BaSb2O6 in P4/mmm, -1% biaxial strain in the (001) plane
functional: AM05
electronic DOS in a window of about ±0.2 eV centered on the Fermi energy: 0.234 states/eV per atom

ordered Ba0.5Sr1.5MgP2 in Cm, #8
functional: evGW@r2SCAN
calculated band gap: 2.14 eV